First-principles data

The (11-20) facet of MgPb₃S₂Se₂ [R3m] (film 4.1 angstroms in thickness) was studied in HSE, where its theoretical bandgap equals 2.94 eV. Within HSE, Pb₂OPo [P4/nmm] is found to have a theoretical bandgap of 0.94 eV.